{"formula": "[Bi(C6H4O7)(H2O)3]− in water", "case": "distorted pentagonal pyramidal, singlet, ligand bound by 1 alcohol O and 2 carboxyl O; ligand, in any protonation state: citrate", "xc": "ωB97M-V/SMD//B3LYP-D4 with no outer waters", "Wiberg bond order from Bi to the ligand's alcohol O": 0.64, "lowest Wiberg bond order from Bi to the ligand's carboxyl O": 0.32, "highest Wiberg bond order from Bi to the ligand's carboxyl O": 0.39, "lowest Wiberg bond order from Bi to water": 0.16, "highest Wiberg bond order from Bi to water": 0.23}
{"formula": "Si-for-Ru substitution in amorphous Ru50Zr50", "case": "site average", "xc": "PBEsol on r²SCAN geometries", "remark": "not checked against measurements; a learned potential made the glass", "substitution energy (against bulk Si and bulk Ru) [eV]": -1.19}
{"formula": "rutile GeO2", "sg": "P42/mnm", "case": "Si on Ge's site next to a vacancy of O, charge 0, C2v symmetry, local vibrational mode: the highest of 2, mainly a stretch of O-Si", "xc": "HSE06 at r²SCAN's lattice", "remark": "its lab check passed, but had no case like this", "harmonic wavenumber [cm-1]": 930}
{"formula": "Ti(CH3)Cl3 + CH3CH(CH3)OH → Ti(CH3CH(CH3)O)(CH3)Cl2 + HCl (protonolysis, gas phase)", "xc": "CCSD(T)//ωB97X-D3(BJ)", "remark": "the same calculation in ωB97M-V missed its lab check on transition metals' reaction enthalpies", "reaction enthalpy at 298 K [kJ/mol]": -17.0}
{"formula": "Si replacing Al near the interface of an amorphous Al2O3 layer on amorphous InGa3Zn2O8", "case": "5.0 Å into the amorphous Al2O3 from interface 2, at a site bonded to 5 O, Fermi level at the VBM of amorphous InGa3Zn2O8, against Si and fcc Al", "xc": "HISS", "remark": "one site in one model; a hybrid's energy for a metal is a doubtful reference; not checked against measurements", "formation energy (charge +1) [eV]": -1.72}
{"formula": "amorphous InGaZnO_x (In/Ga/Zn molar ratio 1/4/1)", "case": "O atom (bonded to 3 Ga; to 4 Ga without the defect; 3.60 Å from the defect) at interstitial H (charge -1; as a hydroxyl; nearest metals Ga at 2.5 Å, Zn at 2.5 Å, Ga at 2.5 Å, Ga at 2.5 Å and Ga at 2.7 Å)", "xc": "LAK on r²SCAN geometries", "remark": "such values missed their lab check; a learned potential made the glass; metals trap two of the electrons, and in HSE06 such forms are almost never as stable as charge +1; includes a lasting rearrangement of the glass; the sign means little, as η is near 1", "quadrupole coupling C_Q of ¹⁷O [MHz]": -4.21}
{"formula": "SiBr3* → SiBr2* + Br* on the Sc/Si-terminated ScSi(010) surface (lattice constants c < a < b)", "xc": "harmonic transition-state theory on optB88-vdW//rev-vdW-DF2", "remark": "the same calculation in rev-vdW-DF2 missed its lab check on barriers; further bonds break past the saddle", "log10 of the forward rate constant in s⁻¹ (200 °C)": 12.0, "log10 of the forward rate constant in s⁻¹ (300 °C)": 12.1, "log10 of the forward rate constant in s⁻¹ (400 °C)": 12.1, "log10 of the backward rate constant in s⁻¹ (300 °C, per site at unit coverages)": -0.2}
{"formula": "HCOOH(a) → COOH(a) + H(a) on Ru(10-15) precovered with 0.6 p-cymene/nm²", "case": "1.69 nm² cell, cymene: p-cymene", "xc": "RPBE//rev-vdW-DF2", "remark": "an adsorbed state may be short-lived; the search may have missed a lower arrangement of the layer", "activation barrier from the adsorbed reactant [eV]": 0.28}